Calculated properties

| Crystal | Case | Method | Remark | Eb = (E_slab + n E_atom − E_cluster/slab)/n [eV] | Energy to split into supported clusters of 2 and 2 atoms [eV] |
|---|---|---|---|---|---|
| Bi_4 on H-terminated Si(100)-(2×1), one H per dimer atom | most stable structure located, not reacted with the substrate | r2SCAN+rVV10 | this method missed its lab check | 2.08 | 3.21 |